| crystal | case | method | remark | energy of the initial state with respect to a lone neutral passivated site and a free H2 molecule [eV] | transition state (TS) energy with the non-interacting neutral passivated defect and H2 gas molecule as the reference [eV] | energy of the reaction end point, taking the isolated charge-neutral passivated site plus H2(g) as zero [eV] |
|---|---|---|---|---|---|---|
| N dangling bond (backed by three Si) near the interface of Si3N4 on Si(111) | 5.2 Å into the amorphous Si3N4 from interface 1, total charge 0, reaction: N-H + H′2 → N-H′ + HH′ | RPBE | one path at one site in one model; not checked against measurements | 0.99 | 2.45 | 0.99 |